A F_O center in Y2Hf2O5Se2 (I4/mmm, No. 139) (site 8g at 0 0.5 0.1, in the growth that favours it most) was studied in r2SCAN with HSE06 band edges, where its formation energy (E_F = E_g/2) equals 0.50 eV.
Within r2SCAN with HSE06 band edges, a K_Ba center in Ba2Zr7O16 (R-3, No. 148) (in the growth that favours it most) (remark: further charges may be stable) is found to have a formation energy (E_F = E_g/2) of -0.70 eV.
Al on Ti's site in geikielite (MgTiO3) (R-3) (in the growth that favours it most) was studied in r2SCAN with HSE06 band edges, where its formation energy (E_F = E_g/2) equals 0.77 eV.
La on Ba's site in dolomite-type BaTi(BO3)2 (R-3) (in the growth that favours it most) was studied in r2SCAN with HSE06 band edges (remark: further charges may be stable; The perfect crystal gains by a distortion that a defect or a carrier set off in another calculation, so it is probably unstable at 0 K, and these numbers are for the undistorted form), where its formation energy (E_F = E_g/2) equals -0.70 eV.
A Sb_Sn center in perovskite strontium stannate (Pnma, No. 62) (in the growth that favours it most) was studied in r2SCAN with HSE06 band edges (remark: further charges may be stable), where its formation energy (E_F = E_g/2) equals -1.08 eV.
Al on Hf's site in Hf7TiO16 (P1) (site 1a at 0.01 0.52 0.06, in the growth that favours it most) was studied in r2SCAN with HSE06 band edges (remark: further charges may be stable), where its formation energy (E_F = E_g/2) equals 0.74 eV.
Within r2SCAN with HSE06 band edges, a Cl_O center in Ba2SrO3 (Immm, No. 71) (site 4j at 0.5 0 0.15, in the growth that favours it most) (remark: further charges may be stable) is found to have a formation energy (E_F = E_g/2) of -0.28 eV.
A Ga_i center in Ga3O3(PO4) (R3m, No. 160) (in the growth that favours it most) was studied in r2SCAN with HSE06 band edges (remark: further charges may be stable), where its formation energy (E_F = E_g/2) equals 1.41 eV.
Within r2SCAN with HSE06 band edges, a vanadium atom occupying a Mg lattice site in Ca3MgO4 (Cmmm, No. 65) (in the growth that favours it most) (remark: Its formation energy is below zero at every Fermi level, so either the crystal takes up this defect in bulk, or a competing phase that would limit it isn't listed) is found to have a formation energy (E_F = E_g/2) of -0.65 eV.
A Ba_i center in Ba3Al4O9 (P-1, No. 2) (in the growth that favours it most) was studied in r2SCAN with HSE06 band edges (remark: further charges may be stable), where its formation energy (E_F = E_g/2) equals -0.67 eV.
A Mn_Mg center in MgZn2Te3 (Cc, No. 9) (in the growth that favours it most) was studied in r2SCAN+rVV10 with HSE06 band edges, where its formation energy (E_F = E_g/2) equals 0.05 eV.
A Mn_Zn center in Ba2ZnSi2O7 (C2/c, No. 15) (in the growth that favours it most) was studied in r2SCAN with HSE06 band edges (remark: further charges may be stable), where its formation energy (E_F = E_g/2) equals 0.08 eV.
A Ta_Y center in T-yttrium tantalate (I41/a, No. 88) (in the growth that favours it most) was studied in r2SCAN with HSE06 band edges (remark: further charges may be stable), where its formation energy (E_F = E_g/2) equals -0.82 eV.
Within r2SCAN with HSE06 band edges, Al on Ge's site in Ti3GeO8 (C222) (in the growth that favours it most) is found to have a formation energy (E_F = E_g/2) of 0.52 eV.
A Ni_In center in In4As3P (P-43m, No. 215) (in the growth that favours it most) was studied in r2SCAN+rVV10 with HSE06 band edges (remark: further charges may be stable), where its formation energy (E_F = E_g/2) equals 2.06 eV.
Within r2SCAN with HSE06 band edges, a vanadium atom occupying a Nb lattice site in tetragonal lanthanum niobate (in the growth that favours it most) (remark: further charges may be stable) is found to have a formation energy (E_F = E_g/2) of 0.23 eV.